Simulation summary

Si(111), with one OH on each top Si atom, recoil ejection of H from the surface, kick along the outward normal to the H atom, which has 1 H-O bond to the surface and lies 0.01 Å below the highest atom, 1.15 nm² cell at 0 K
functional: PBEsol on r2SCAN geometries
remark: the same calculation in r2SCAN missed its lab check on differences between elements' cohesive energies
energy required to fully detach neutral H without re-optimisation of any atomic positions: 4.40 eV

β-Si3N4(0001) with 6.0 OH and 6.0 NH per nm², recoil ejection of NH from the surface, kick along the outward normal to the group NH as a whole, which has 2 N-Si bonds to the surface and whose N lies 1.35 Å below the highest atom, 1.50 nm² cell at 0 K
functional: RPBE on r2SCAN geometries
remark: not checked against measurements
E_removal (neutral NH to infinite separation, unrelaxed): 6.78 eV

bare TiN(100), recoil ejection of N from the surface, kick along the outward normal to the N atom, which has 5 N-Ti bonds to the surface and is outermost, 0.71 nm² cell at 0 K
functional: r2SCAN meta-GGA
remark: not checked against measurements
energy required to fully detach neutral N without re-optimisation of any atomic positions: 8.37 eV

rearranged form of α-cristobalite SiO2(101) with NH2, recoil ejection of O from the surface, kick along the outward normal to the O atom, which has 2 O-Si bonds to the surface and lies 2.29 Å below the highest atom, 1.63 nm² cell at 0 K
functional: RPBE on r2SCAN geometries
remark: not checked against measurements
energy required to fully detach neutral O without re-optimisation of any atomic positions: 8.74 eV

Si0.5Ge0.5(100)-(2×1), with one H on each dimer atom, then modified (H replaced by F: 1.6 per nm²), recoil ejection of F from the surface, kick along the outward normal to the F atom, which has 1 F-Si bond to the surface and is outermost, 1.22 nm² cell at 0 K
functional: r2SCAN+rVV10 on r2SCAN geometries
remark: not checked against measurements
energy required to fully detach neutral F without re-optimisation of any atomic positions: 5.89 eV